Relaxed structures from a DFT study of the reaction In-O + H2 → In-H + H-O of one molecule with one In-O bond in amorphous In2O3

They can include metastable forms, forms that only their symmetry keeps from distorting, and reference structures, such as a clean host or a free molecule. Many lattices were held, and may come from another functional. Learned potentials proposed many of the starting structures, and made any amorphous part.

A cell of the film with the gas or its products, at a minimum along the reaction's path (2 H, 42 In and 63 O atoms), relaxed in r2SCAN+rVV10:
107
Lattice="11.1558 -0.2414 0.0175 -0.2444 11.0347 -0.1918 0.016 -0.192 11.0832" pbc="T T T"
O 10.252 6.34 -0.058
O 10.407 3.543 0.176
O 7.653 5.635 0.156
In 4.365 0.923 0.304
O 0.254 1.061 0.347
O 2.445 10.374 0.349
In 6.429 9.695 0.516
O 4.859 8.084 0.567
O 2.717 2.162 0.916
O 2.086 4.738 0.909
In 6.587 3.994 1.042
In 9.523 10.736 0.982
In 8.714 7.295 1.072
In 0.736 6.374 1.353
O 5.389 2.315 1.629
O 4.927 10.619 1.741
O 8.1 9.308 1.81
In 1.595 0.759 2.032
In 9.73 3.087 2.039
In 3.613 3.644 2.149
O 5.129 5.107 2.101
In 3.597 8.946 2.116
O 10.474 7.463 2.394
O 8.966 1.214 2.465
O 10.823 10.424 2.613
O 7.906 3.886 2.729
O 2.016 7.536 2.703
O 10.812 4.747 2.816
O 7.889 6.829 2.965
O 0.458 2.387 3.127
O 2.328 10.384 3.172
In 5.603 1.028 3.379
In 0.609 9.008 3.384
In 5.945 6.335 3.558
O 4.455 7.842 3.677
O 3.651 1.94 3.804
O 2.864 4.573 3.846
In 7.895 8.893 3.906
In 9.869 6.174 4.043
In 10.142 0.908 4.207
O 6.292 10.427 4.196
In 0.903 4.042 4.337
In 2.706 6.649 4.591
In 7.413 3.623 4.723
O 8.872 10.417 5.002
In 2.596 0.588 5.113
O 6.065 2.089 5.132
O 5.708 4.931 5.11
O 0.675 6.061 5.106
O 6.667 7.653 5.225
O 9.377 7.857 5.15
In 4.177 3.438 5.416
O 0.892 8.993 5.381
In 5.09 9.096 5.396
O 0.527 0.702 5.533
O 8.862 2.197 5.542
O 8.765 5.078 5.546
O 3.615 10.526 6.132
In 7.557 0.482 6.222
O 3.703 7.717 6.231
O 0.369 3.577 6.337
O 3.01 5.181 6.308
In 10.225 9.424 6.388
O 2.759 2.185 6.495
In 8.091 6.811 6.62
In 9.546 3.68 7.045
In 2.183 9.069 7.004
O 6.187 9.962 6.956
In 4.718 6.038 7.161
In 1.171 5.432 7.273
In 0.538 1.586 7.411
O 4.877 3.861 7.524
O 0.512 10.434 7.729
O 9.116 -0.331 7.915
O 6.554 6.546 7.943
O 9.482 7.848 7.87
O 6.896 1.423 8.032
O 1.434 7.395 8.001
In 5.099 -0.025 8.309
O 7.984 4.279 8.283
In 3.255 2.834 8.389
O 10.521 5.223 8.384
H 6.003 8.352 8.408
O 10.17 2.271 8.554
O 2.962 9.928 8.744
In 6.274 3.239 8.937
H 5.824 8.802 8.991
O 2.004 4.315 9.145
O 1.705 1.601 9.203
O 4.211 6.783 9.174
In 8.66 9.219 9.173
In 8.563 1.235 9.34
In -0.075 7.398 9.368
O 4.617 1.713 9.475
In 1.032 10.637 9.778
In 9.214 4.481 10.004
In 6.18 6.44 10.053
O 5.198 10.289 10.114
In 3.468 8.547 10.165
O 10.516 9.061 10.323
O 5.181 4.505 10.394
In 3.192 5.468 10.444
O 7.558 7.995 10.49
O 7.677 2.761 10.557
O 8.31 -0.289 10.765
In 1.11 2.892 10.758
O 1.879 7.166 10.811

A cell of the film with the gas or its products, at a minimum along the reaction's path (2 H, 42 In and 63 O atoms), relaxed in r2SCAN+rVV10:
107
Lattice="11.1558 -0.2414 0.0175 -0.2444 11.0347 -0.1918 0.016 -0.192 11.0832" pbc="T T T"
O 10.245 6.331 -0.049
O 10.393 3.536 0.196
O 7.657 5.582 0.172
In 4.354 0.885 0.331
O 0.234 1.056 0.369
O 2.441 10.366 0.37
In 6.411 9.665 0.508
O 4.824 8.059 0.588
O 2.704 2.148 0.943
O 2.083 4.743 0.918
In 9.49 10.729 0.992
In 6.573 3.966 1.053
In 8.7 7.266 1.106
In 0.719 6.365 1.361
O 5.371 2.297 1.641
O 8.069 9.312 1.846
O 4.935 10.604 1.752
In 1.573 0.752 2.052
In 9.708 3.088 2.056
O 5.124 5.084 2.121
In 3.551 8.935 2.091
In 3.596 3.64 2.157
O 10.456 7.454 2.407
O 8.942 1.213 2.474
O 10.802 10.418 2.625
O 7.885 3.882 2.747
O 1.989 7.525 2.722
O 10.794 4.744 2.839
O 7.875 6.818 3.002
O 0.444 2.385 3.132
O 2.319 10.374 3.191
In 5.591 1.036 3.391
In 0.586 9.003 3.398
In 5.936 6.324 3.568
O 4.439 7.822 3.649
O 3.646 1.93 3.839
O 2.844 4.557 3.861
In 7.878 8.898 3.921
In 9.861 6.178 4.069
In 10.13 0.911 4.208
O 6.25 10.458 4.284
In 0.881 4.034 4.352
In 2.686 6.623 4.592
In 7.404 3.656 4.746
O 8.833 10.441 5.005
In 2.577 0.576 5.137
O 6.071 2.103 5.145
O 5.685 4.947 5.14
O 0.661 6.059 5.13
O 9.371 7.885 5.149
O 6.65 7.689 5.266
In 5.008 9.068 5.323
In 4.162 3.427 5.441
O 0.885 9.024 5.393
O 0.507 0.713 5.544
O 8.861 2.226 5.543
O 8.754 5.105 5.58
In 7.542 0.538 6.202
O 3.668 7.711 6.22
O 3.626 10.527 6.162
O 3.009 5.171 6.324
O 0.373 3.572 6.358
In 10.21 9.457 6.391
O 2.763 2.157 6.538
In 8.121 6.85 6.665
In 2.147 9.051 7.021
O 6.058 9.903 6.995
In 9.546 3.684 7.058
In 4.724 6.039 7.16
In 1.167 5.428 7.292
In 0.529 1.594 7.432
O 4.866 3.849 7.543
H 6.616 9.285 7.583
O 0.477 10.461 7.746
O 8.78 10.687 7.685
O 9.613 7.84 7.856
O 6.794 1.355 8.019
O 6.562 6.519 7.968
O 1.467 7.372 8.04
In 4.963 0.014 8.332
O 7.965 4.231 8.296
H 7.101 8.458 8.296
In 3.233 2.86 8.424
O 10.507 5.204 8.396
O 10.129 2.245 8.562
O 2.889 9.947 8.754
In 6.252 3.219 8.954
O 1.69 1.617 9.231
O 1.989 4.342 9.166
O 4.235 6.824 9.165
In 8.638 9.159 9.172
In 8.516 1.195 9.328
In -0.069 7.392 9.385
O 4.582 1.724 9.537
In 0.991 10.644 9.798
In 9.208 4.456 10.01
In 6.175 6.423 10.078
O 5.16 10.198 10.065
In 3.479 8.562 10.154
O 10.485 9.059 10.341
O 5.155 4.511 10.404
In 3.188 5.503 10.451
O 7.635 2.708 10.557
O 7.542 7.941 10.579
O 8.289 -0.323 10.763
In 1.105 2.895 10.795
O 1.879 7.183 10.834

A cell of the film after the reaction (2 H, 42 In and 63 O atoms), relaxed in r2SCAN+rVV10:
107
Lattice="11.1558 -0.2414 0.0175 -0.2444 11.0347 -0.1918 0.016 -0.192 11.0832" pbc="T T T"
O 10.271 6.295 -0.047
O 10.387 3.506 0.238
O 7.674 5.586 0.164
In 4.371 0.891 0.292
O 0.269 1.021 0.4
O 2.47 10.337 0.391
In 6.442 9.662 0.483
O 4.871 8.067 0.58
O 2.702 2.134 0.891
O 2.085 4.715 0.903
In 9.518 10.73 1.029
In 6.56 3.999 1.053
In 8.721 7.255 1.093
In 0.739 6.331 1.362
O 5.362 2.309 1.603
O 4.95 10.603 1.713
O 8.092 9.313 1.847
In 1.618 0.765 2.091
In 9.731 3.076 2.106
In 3.574 3.628 2.143
In 3.568 8.94 2.077
O 5.114 5.07 2.156
O 10.475 7.425 2.399
O 8.967 1.203 2.523
O 7.895 3.885 2.731
O 2.008 7.5 2.715
O 10.818 10.413 2.671
O 10.83 4.708 2.876
O 7.881 6.815 2.989
O 0.474 2.339 3.219
O 2.329 10.361 3.217
In 5.545 1.045 3.345
In 0.61 8.978 3.374
In 5.93 6.358 3.556
O 4.438 7.849 3.645
O 3.597 1.898 3.745
O 2.835 4.556 3.859
In 7.883 8.918 3.911
In 9.867 6.159 4.059
O 6.227 10.496 4.248
In 10.136 0.881 4.262
In 0.898 3.991 4.438
In 2.648 6.637 4.615
In 7.395 3.692 4.717
O 6.044 2.144 5.086
O 5.692 4.988 5.145
O 9.384 7.887 5.109
O 8.787 10.439 5.083
In 2.536 0.582 5.162
O 0.629 6.02 5.165
O 6.658 7.733 5.235
In 5.005 9.096 5.31
In 4.176 3.475 5.381
O 0.948 8.94 5.369
O 8.837 2.25 5.55
O 8.727 5.132 5.575
O 0.458 0.63 5.658
In 7.469 0.616 6.127
O 3.691 7.725 6.216
O 3.616 10.541 6.181
O 2.978 5.203 6.314
O 2.81 2.232 6.375
O 0.314 3.502 6.428
In 10.27 9.382 6.35
In 8.095 6.884 6.651
O 6.104 9.966 6.94
In 2.167 9.017 7.047
In 9.491 3.743 7.07
In 4.703 6.044 7.167
In 1.144 5.384 7.314
O 4.798 3.867 7.548
In 0.13 1.405 7.577
H 6.675 9.382 7.562
O 9.602 7.854 7.83
O 0.508 10.293 7.788
O 6.526 6.628 7.932
O 9.321 -0.162 7.96
O 6.791 1.375 8
O 1.485 7.327 8.055
In 4.967 0.009 8.31
In 3.115 2.79 8.308
O 7.899 4.308 8.31
H 7.167 8.695 8.35
O 10.477 5.234 8.395
O 10.001 2.412 8.702
O 2.926 9.929 8.777
In 6.188 3.245 8.94
O 1.559 1.574 9.157
O 1.977 4.297 9.172
O 4.242 6.811 9.169
In 8.733 9.221 9.171
In 8.433 1.223 9.379
In -0.061 7.375 9.386
O 4.501 1.725 9.471
In 1.031 10.598 9.831
In 9.212 4.414 10.011
In 6.225 6.436 10.034
O 5.21 10.235 10.042
In 3.506 8.535 10.163
O 5.171 4.541 10.419
In 3.2 5.466 10.429
O 10.518 9.027 10.377
O 7.551 2.722 10.555
O 7.599 7.951 10.561
O 8.322 -0.311 10.793
In 1.091 2.868 10.775
O 1.912 7.159 10.845

A cell of the film after the gas was taken out (42 In and 63 O atoms), relaxed in r2SCAN+rVV10:
105
Lattice="11.1558 -0.2414 0.0175 -0.2444 11.0347 -0.1918 0.016 -0.192 11.0832" pbc="T T T"
O 10.248 6.351 -0.073
O 7.652 5.644 0.144
O 10.401 3.545 0.166
In 4.372 0.902 0.31
O 0.261 1.068 0.347
O 2.451 10.392 0.364
In 6.425 9.675 0.511
O 4.849 8.069 0.613
O 2.72 2.167 0.907
O 2.091 4.748 0.901
In 6.584 3.997 1.04
In 9.532 10.725 0.955
In 8.712 7.297 1.055
In 0.74 6.382 1.343
O 5.389 2.308 1.625
O 8.102 9.3 1.795
O 4.953 10.618 1.757
In 1.606 0.767 2.043
In 9.731 3.082 2.033
In 3.611 3.641 2.144
O 5.132 5.096 2.108
In 3.609 8.942 2.146
O 8.972 1.201 2.447
O 10.475 7.464 2.383
O 10.828 10.422 2.6
O 7.906 3.877 2.727
O 2.02 7.53 2.708
O 10.814 4.746 2.804
O 7.889 6.826 2.949
O 0.45 2.39 3.123
O 2.334 10.378 3.182
In 5.593 1.029 3.4
In 0.611 9.007 3.377
In 5.944 6.337 3.554
O 4.46 7.845 3.71
O 3.625 1.924 3.79
O 2.868 4.569 3.849
In 7.907 8.887 3.893
In 9.867 6.166 4.03
In 10.138 0.905 4.198
In 0.904 4.042 4.333
O 6.298 10.445 4.273
In 2.703 6.654 4.602
In 7.402 3.619 4.724
O 8.891 10.398 4.991
In 2.611 0.571 5.133
O 6.021 2.124 5.127
O 5.707 4.953 5.125
O 0.673 6.055 5.104
O 9.395 7.85 5.138
O 6.691 7.654 5.203
In 4.171 3.448 5.415
O 0.928 8.996 5.373
O 0.53 0.701 5.525
O 8.842 2.18 5.545
O 8.755 5.08 5.538
In 5.124 9.073 5.46
O 3.696 7.721 6.245
O 3.66 10.533 6.164
In 7.588 0.413 6.275
O 0.359 3.575 6.332
O 3.014 5.191 6.314
In 10.254 9.414 6.371
O 2.757 2.188 6.493
In 8.087 6.82 6.619
In 9.532 3.685 7.032
In 2.191 9.067 7.02
O 6.238 9.839 7.087
In 4.729 6.053 7.166
In 1.169 5.425 7.277
In 0.524 1.59 7.404
O 4.87 3.866 7.535
O 0.514 10.439 7.719
O 9.142 -0.292 7.888
O 6.545 6.636 7.943
O 9.483 7.871 7.853
O 6.889 1.399 8.033
O 1.413 7.393 7.991
In 5.115 -0.071 8.33
O 7.965 4.287 8.274
In 3.259 2.815 8.394
O 10.503 5.233 8.368
O 10.163 2.293 8.553
O 2.93 9.934 8.765
In 6.267 3.228 8.932
O 2.018 4.318 9.14
In 8.591 9.238 9.115
O 1.691 1.61 9.197
O 4.224 6.831 9.175
In 8.571 1.25 9.347
In -0.097 7.422 9.352
O 4.624 1.682 9.483
In 1.025 10.644 9.777
In 9.213 4.487 9.99
In 6.187 6.44 10.02
O 5.175 10.2 10.104
In 3.485 8.568 10.192
O 10.475 9.087 10.3
O 5.176 4.516 10.384
In 3.195 5.491 10.432
O 7.525 8.013 10.445
O 7.668 2.769 10.55
O 8.297 -0.282 10.749
In 1.116 2.901 10.762
O 1.877 7.18 10.807

A cell of the film after the reaction (2 H, 42 In and 63 O atoms), relaxed in r2SCAN+rVV10:
107
Lattice="11.0326 0.1189 -0.1211 0.1202 11.4034 -0.1366 -0.1226 -0.1391 10.7845" pbc="T T T"
In 6.099 0.412 -0.059
In 10.406 6.93 -0.029
O 10.557 0.142 0.06
O 9.838 3.369 0.192
In 4.997 6.394 0.427
In 0.615 9.654 0.429
O 3.807 2.954 0.53
O 1.344 7.596 0.575
In 2.25 4.416 0.651
O 4.202 11.415 0.675
O 6.188 4.543 0.818
In 8.075 2.747 0.898
O 9.718 8.951 1.001
O 6.816 7.334 1.066
O 7.1 10.283 1.105
In 0.083 1.811 1.23
O 4.223 8.326 1.212
O 6.459 1.702 1.577
O 9.324 6.263 1.556
O 3.448 5.783 1.987
O 0.84 3.885 2.113
In 5.076 3.108 2.198
O 9.413 1.297 2.276
O 1.773 9.808 2.261
In 2.348 7.68 2.377
In 5.992 8.774 2.441
In 8.637 10.804 2.403
In 7.286 5.618 2.528
In 3.446 11.261 2.599
O 8.452 3.834 2.718
O 1.436 1.207 2.778
In 10.321 5.081 2.913
In 9.639 7.996 3.011
H 3.342 3.517 3.095
O 0.475 6.954 3.465
O 7.818 8.967 3.477
O 4.516 1.486 3.593
O 5.89 6.956 3.631
O 5.082 10.179 3.655
O 5.792 4.33 3.768
O 10.168 9.978 3.817
In 1.656 3.122 3.918
In 0.859 10.974 3.936
In 9.056 2.304 4.142
In 4.13 5.72 4.086
O 8.729 6.302 4.104
O 7.847 0.448 4.322
H 3.953 1.897 4.282
O 3.181 7.639 4.298
O 10.636 3.778 4.524
O 2.767 11.079 4.612
O 2.148 5.073 4.798
In 5.893 0.435 4.912
O 10.531 0.962 5.202
In 7.227 7.493 5.198
In 3.815 9.404 5.352
In 1.311 7.021 5.5
O 2.378 2.326 5.726
In 9.223 10.789 5.664
O 8.218 3.193 5.867
In 6.252 4.085 5.878
O 5.528 2.135 6.091
O 4.549 5.263 6.212
O 1.857 8.965 6.166
In 9.64 4.884 6.25
O 8.187 8.978 6.316
O 10.493 6.811 6.43
O 5.467 8.301 6.401
O 4.99 10.915 6.436
O 7.453 5.838 6.521
In 2.51 4.29 6.76
In 0.624 1.662 6.884
O 7.707 0.268 7.197
In 3.893 1.34 7.158
O 0.459 3.761 7.303
O 2.336 6.295 7.333
O 10.51 10.336 7.327
In 6.581 9.936 7.545
In 4.438 6.91 7.587
In 9.656 8.283 7.732
O 2.054 0.465 7.912
In 7.871 2.311 7.86
In 1.518 9.796 8.004
O 10.016 1.745 8.149
O 3.232 3.067 8.231
O 6.332 3.754 8.316
O 8.982 4.307 8.266
In 7.404 5.583 8.641
O 3.239 8.291 8.751
O 8.356 9.639 8.938
In 9.315 0.014 9.103
In 10.719 3.561 9.173
O 5.74 6.667 9.214
O 0.277 8.255 9.161
O 4.705 1.193 9.255
In 1.839 6.745 9.312
O 8.733 7.054 9.367
O 5.795 9.773 9.51
In 4.737 3.464 9.591
O 7.685 1.318 9.86
O 3.41 5.334 9.994
O 2.042 10.4 9.999
In 2.729 1.041 10.067
O 0.575 5.206 10.113
In 3.903 9.425 10.345
O 1.219 2.384 10.436
In 7.602 8.577 10.535

A cell of the film with the gas or its products, at a minimum along the reaction's path (2 H, 42 In and 63 O atoms), relaxed in r2SCAN+rVV10:
107
Lattice="11.0114 0.0667 -0.1634 0.0667 11.1429 -0.1316 -0.1634 -0.1316 11.095" pbc="T T T"
O 6.396 5.66 0.047
In 4.327 9.775 0.095
O 0.239 7.795 0.233
In 6.12 3.611 0.289
O 3.398 0.691 0.465
O 3.969 3.947 0.495
O 0.691 10.514 0.546
In 7.589 0.745 0.74
In 9.795 3.202 0.825
O 2.971 8.363 0.785
In 7.222 8.323 1.121
In 4.505 6.017 1.23
In 10.142 6.49 1.196
O 0.827 2.211 1.382
H 9.583 9.428 1.366
In 2.052 3.996 1.47
O 6.145 2.019 1.718
H 10.041 8.991 1.768
O 7.833 10.202 1.829
O 10.93 4.667 1.935
In 1.321 9.034 1.877
O 5.006 10.206 2.057
O 9.032 1.634 2.195
O 2.652 5.86 2.254
O 5.703 7.465 2.258
In 4.319 1.06 2.371
O 8.517 7.174 2.443
O 8.251 4.369 2.708
O 5.528 4.67 2.728
O 2.978 2.709 2.944
O 0.194 7.461 3.027
In 9.205 10.912 3.224
In 1.242 1.376 3.26
O 0.291 10.553 3.276
In 7.324 2.612 3.443
In 6.907 6.024 3.47
In 4.7 8.846 3.591
O 2.588 8.578 3.662
In 10.07 4.404 3.831
O 2.821 0.17 3.959
In 1.922 6.564 4.092
In 4.423 3.688 4.167
O 5.347 1.8 4.288
In 9.644 7.781 4.287
O 0.251 2.664 4.575
O 8.096 1.074 4.667
O 5.388 7.113 4.846
O 8.714 9.588 4.881
O 2.983 4.854 5.048
In 1.46 9.867 4.959
O 8.735 3.64 5.24
O 0.288 5.57 5.197
O 8.109 6.624 5.221
O 5.46 9.976 5.225
In 4.046 0.606 5.66
O 5.875 4.398 5.753
In 9.737 1.915 5.881
O 0.072 8.416 5.876
In 6.994 0 6.113
O 0.052 0.139 6.099
In 1.482 3.754 6.115
O 2.541 7.276 6.142
In 6.613 7.959 6.323
O 2.798 2.146 6.403
In 4.244 5.982 6.354
O 2.695 10.444 6.56
In 8.126 4.982 6.688
In 9.867 9.936 6.843
O 5.475 1.06 7.222
In 0.674 6.755 7.165
O 8.712 0.653 7.288
O 0.056 2.712 7.428
O 7.403 9.523 7.368
In 5.75 3.135 7.511
In 1.423 0.96 7.617
O 4.912 7.659 7.631
O 9.982 5.636 7.712
In 3.146 8.777 7.736
O 7.795 3.319 7.95
O 1.692 4.887 7.916
O 7.267 6.486 7.989
O 4.614 4.862 8.088
O 9.866 8.473 8.303
O 1.555 7.866 8.719
O 0.405 10.977 8.885
In 8.696 1.748 9.078
In -0.018 4.129 9.123
In 8.966 6.762 9.224
O 3.662 10.124 9.192
O 2.373 2.001 9.29
In 5.56 6.465 9.342
In 7.121 9.631 9.404
O 5.147 2.766 9.522
In 3.193 4.104 9.512
In 4.268 0.921 9.576
O 10.434 2.463 10.008
In 10.428 9.563 9.995
O 8.704 10.994 9.998
O 3.711 6.174 10.266
O 5.898 -0.072 10.527
In 1.826 6.903 10.522
O 5.763 8.334 10.476
O 1.365 4.745 10.628
O 9.51 5.233 10.559
O 8.421 8.274 10.577
In 1.189 0.914 10.765
O 7.827 2.539 10.892

A cell of the film with the gas or its products, at a minimum along the reaction's path (2 H, 42 In and 63 O atoms), relaxed in r2SCAN+rVV10:
107
Lattice="11.0114 0.0667 -0.1634 0.0667 11.1429 -0.1316 -0.1634 -0.1316 11.095" pbc="T T T"
O 6.438 5.798 0.015
O 0.206 7.872 0.207
In 4.322 9.789 0.162
In 6.104 3.707 0.381
O 3.959 4.014 0.497
O 3.265 0.643 0.61
In 7.513 0.861 0.648
O 0.253 10.557 0.732
O 2.886 8.431 0.772
H 8.655 9.724 0.763
In 9.702 3.317 0.858
In 7.145 7.84 0.862
In 4.414 6.069 1.23
In 10.241 6.488 1.165
O 7.963 10.033 1.383
O 0.822 2.251 1.486
In 2.03 4.01 1.487
O 6.143 2.041 1.758
In 1.252 9.066 1.899
O 9.013 1.574 2.038
O 10.922 4.688 2
O 5.14 10.223 2.071
O 2.609 5.874 2.249
O 5.645 7.454 2.244
O 8.498 7.065 2.272
In 4.378 1.035 2.446
O 8.29 4.186 2.582
O 5.545 4.703 2.629
In 9.509 10.925 2.814
H 9.613 9.183 2.882
O 3.094 2.757 2.952
O 0.249 7.423 3.004
O 0.574 10.671 3.331
In 1.422 1.462 3.355
In 6.974 5.956 3.411
In 7.455 2.447 3.495
In 4.775 8.871 3.603
O 2.66 8.583 3.653
In 9.999 4.489 3.914
O 3.009 0.219 4.022
In 1.955 6.562 4.103
In 4.566 3.696 4.161
In 9.602 7.836 4.18
O 5.509 1.811 4.351
O 8.323 0.719 4.497
O 0.281 2.688 4.591
O 8.579 6.097 4.831
O 5.64 7.116 4.845
In 1.559 9.811 5.02
O 3.112 4.847 5.05
O 8.659 3.378 5.178
O 0.446 5.473 5.241
O 8.338 9.092 5.321
O 5.47 9.991 5.255
In 4.103 0.626 5.759
In 9.862 1.793 5.803
O 5.962 4.432 5.764
O 0.066 8.387 5.782
In 7.04 0.034 6.078
In 1.544 3.755 6.132
O 2.589 7.302 6.119
O 0.102 0.016 6.193
In 4.351 6.039 6.288
In 6.66 8.154 6.35
O 2.808 2.132 6.498
In 8.125 4.907 6.583
O 2.737 10.46 6.623
In 9.778 9.845 6.771
In 0.694 6.735 7.105
O 8.756 0.671 7.239
O 5.571 1.126 7.197
O 0.062 2.67 7.444
O 7.227 9.72 7.528
In 5.752 3.164 7.566
O 9.989 5.596 7.65
O 4.918 7.701 7.59
In 1.427 0.944 7.717
O 7.287 6.519 7.825
In 3.167 8.801 7.798
O 7.791 3.39 7.99
O 1.7 4.872 7.952
O 4.612 4.899 8.062
O 9.895 8.464 8.265
O 1.549 7.853 8.672
In 8.699 1.795 9.033
In -0.019 4.119 9.126
In 8.962 6.75 9.115
O 0.488 10.983 9.058
In 5.537 6.48 9.245
O 3.633 10.17 9.26
O 2.292 2.052 9.416
In 3.17 4.148 9.511
In 6.991 9.716 9.486
O 5.098 2.811 9.571
In 4.131 1.001 9.757
In 10.353 9.584 9.96
O 8.619 11.065 9.954
O 10.388 2.496 10.077
O 3.703 6.224 10.254
O 5.671 8.332 10.409
O 9.513 5.276 10.522
In 1.794 6.943 10.497
O 8.377 8.268 10.463
O 5.763 -0.017 10.628
O 1.336 4.802 10.657
In 1.056 0.91 10.917
O 7.76 2.642 10.851

A cell of the film after the reaction (2 H, 42 In and 63 O atoms), relaxed in r2SCAN+rVV10:
107
Lattice="11.0114 0.0667 -0.1634 0.0667 11.1429 -0.1316 -0.1634 -0.1316 11.095" pbc="T T T"
O 6.455 5.795 0.03
In 4.319 9.791 0.145
O 0.227 7.88 0.23
In 6.135 3.704 0.369
O 3.985 4.013 0.502
O 3.299 0.64 0.604
In 7.552 0.849 0.624
O 0.335 10.571 0.719
O 2.91 8.44 0.8
In 9.74 3.273 0.883
In 7.235 7.972 0.905
In 4.47 6.08 1.225
In 10.267 6.469 1.15
O 0.844 2.254 1.472
In 2.059 4.022 1.497
O 7.563 10.108 1.631
O 6.157 2.027 1.742
In 1.25 9.072 1.91
O 9.036 1.511 2.035
O 10.951 4.683 2.002
H 6.567 10.22 1.962
O 5.135 10.232 2.116
O 5.697 7.482 2.247
O 2.668 5.879 2.265
O 8.532 7.041 2.27
In 4.36 1.079 2.437
O 8.329 4.151 2.557
O 5.573 4.697 2.64
H 9.603 9.103 2.649
In 9.399 10.826 2.819
O 3.077 2.765 2.974
O 0.267 7.408 3.011
In 1.38 1.434 3.336
O 0.506 10.646 3.349
In 6.998 5.959 3.388
In 7.464 2.431 3.475
In 4.754 8.824 3.64
O 2.654 8.583 3.666
In 10.01 4.484 3.913
O 2.987 0.215 3.994
In 1.971 6.55 4.11
In 4.573 3.706 4.168
In 9.628 7.829 4.162
O 5.499 1.807 4.338
O 8.309 0.712 4.502
O 0.28 2.681 4.589
O 8.583 6.093 4.821
O 5.639 7.104 4.851
In 1.538 9.816 5.021
O 3.121 4.842 5.071
O 8.656 3.373 5.166
O 0.456 5.466 5.243
O 8.361 9.094 5.277
O 5.473 9.987 5.253
In 4.089 0.623 5.739
In 9.862 1.788 5.794
O 5.963 4.424 5.778
O 0.068 8.38 5.785
In 7.032 0.043 6.086
In 1.543 3.745 6.137
O 2.606 7.297 6.122
O 0.094 0.013 6.205
In 4.362 6.031 6.314
In 6.683 8.144 6.337
O 2.797 2.117 6.496
In 8.138 4.903 6.578
O 2.737 10.454 6.611
In 9.774 9.842 6.788
In 0.706 6.733 7.11
O 8.75 0.678 7.238
O 5.553 1.121 7.197
O 0.052 2.671 7.446
O 7.278 9.703 7.513
In 5.765 3.163 7.572
O 10 5.601 7.635
O 4.945 7.708 7.601
In 1.419 0.937 7.721
O 7.302 6.522 7.814
In 3.181 8.796 7.784
O 7.802 3.393 7.991
O 1.712 4.862 7.958
O 4.634 4.904 8.085
O 9.934 8.471 8.283
O 1.581 7.835 8.671
In 8.736 1.808 9.026
In -0.01 4.137 9.135
In 8.974 6.765 9.102
O 0.456 10.987 9.051
O 3.633 10.171 9.247
In 5.565 6.49 9.27
O 2.311 2.046 9.413
In 3.184 4.156 9.523
In 7 9.71 9.475
O 5.121 2.805 9.572
In 4.155 0.997 9.73
In 10.31 9.593 10.016
O 8.621 11.07 9.952
O 10.414 2.504 10.079
O 3.721 6.237 10.264
O 5.692 8.34 10.44
O 8.396 8.296 10.446
O 9.543 5.291 10.491
In 1.815 6.96 10.511
O 5.771 -0.029 10.624
O 1.357 4.815 10.67
In 1.082 0.908 10.897
O 7.795 2.638 10.851

A cell of the film with the gas or its products, at a minimum along the reaction's path (2 H, 42 In and 63 O atoms), relaxed in r2SCAN+rVV10:
107
Lattice="11.0326 0.1189 -0.1211 0.1202 11.4034 -0.1366 -0.1226 -0.1391 10.7845" pbc="T T T"
In 6.094 0.391 -0.04
In 10.41 6.842 -0.001
O 10.484 11.407 0.092
O 9.884 3.324 0.271
In 5.033 6.331 0.444
O 3.84 2.948 0.54
In 0.594 9.567 0.468
In 2.257 4.369 0.638
O 1.379 7.512 0.575
O 4.198 11.384 0.628
O 6.269 4.483 0.8
In 8.093 2.719 0.98
O 9.746 8.76 0.972
O 6.854 7.278 1.096
O 7.123 10.241 1.084
O 4.244 8.257 1.204
In 0.059 1.728 1.284
O 9.434 6.123 1.628
O 6.498 1.59 1.689
O 3.511 5.669 2.004
In 5.159 3.097 2.159
O 1.027 3.736 2.234
O 1.766 9.721 2.292
O 9.376 1.306 2.361
In 2.375 7.613 2.376
In 5.985 8.778 2.427
In 8.534 10.862 2.493
In 3.369 11.324 2.538
In 7.356 5.609 2.557
O 1.342 1.053 2.794
O 8.465 3.818 2.776
In 10.484 4.99 2.991
In 9.633 7.959 3.013
O 4.046 1.824 3.414
O 0.504 6.896 3.515
O 7.793 8.981 3.463
O 5.038 10.289 3.523
O 5.887 6.977 3.639
O 5.793 4.325 3.753
O 10.106 9.946 3.829
In 2.057 2.815 3.864
In 0.847 10.83 4.029
In 4.185 5.738 4.116
O 8.706 6.35 4.122
In 9.051 2.312 4.218
O 3.164 7.615 4.324
O 7.713 0.487 4.399
O 2.768 11.088 4.596
In 5.635 0.663 4.656
O 10.598 3.787 4.651
O 2.326 4.82 4.662
O 10.484 0.898 5.231
In 7.222 7.511 5.206
In 3.819 9.433 5.326
In 1.294 7.051 5.517
In 9.131 10.808 5.702
O 2.284 2.242 5.823
O 8.179 3.188 5.929
In 6.252 4.104 5.887
O 5.459 2.189 6.032
O 1.81 9.015 6.12
O 4.564 5.286 6.241
In 9.64 4.869 6.304
O 8.145 8.992 6.338
O 5.015 10.965 6.315
O 10.485 6.812 6.444
O 5.424 8.321 6.388
O 7.458 5.856 6.541
In 2.475 4.245 6.717
In 0.56 1.648 6.89
In 3.871 1.327 7.115
O 7.718 0.267 7.345
O 2.302 6.266 7.269
O 10.469 10.315 7.349
O 0.453 3.745 7.377
In 6.521 9.974 7.515
In 4.444 6.905 7.592
In 9.634 8.277 7.749
O 2.09 0.408 7.9
In 7.839 2.327 7.905
In 1.49 9.76 8.013
O 9.941 1.748 8.158
O 3.216 3.055 8.219
O 6.307 3.768 8.291
O 8.973 4.303 8.33
In 7.393 5.583 8.655
O 3.215 8.251 8.721
O 8.323 9.587 8.955
In 9.22 -0.01 9.139
H 0.448 0.515 9.076
O 4.734 1.201 9.237
In 10.705 3.509 9.22
O 5.742 6.683 9.238
O 0.288 8.215 9.156
In 1.828 6.693 9.287
O 8.756 7.009 9.384
O 5.758 9.79 9.483
In 4.723 3.444 9.562
H 0.368 0.192 9.745
O 7.663 1.358 9.938
In 2.765 1.001 10.042
O 3.424 5.32 9.986
O 2.033 10.316 10.047
O 0.597 5.142 10.13
In 3.901 9.363 10.337
O 1.236 2.315 10.494
In 7.641 8.523 10.56
